Simulation summary

Formula, Space group, Case, Theory, Remark, E_surf [J/m^2]
(102)-oriented La₅Si₄ surface, P4₁2₁2, -, r2SCAN, -, 0.96
(101̄2)-oriented Dy₃CuSnSe₇ surface, P6₃, -, r²SCAN+rVV10, -, 0.73
(331)-oriented Hg₃BeTe₄ surface, P4̄3m, -, r2SCAN, -, 0.26
Cu2ZrCl6, P1, (011) surface, r²SCAN+D4, perhaps lowered by a distortion, 0.14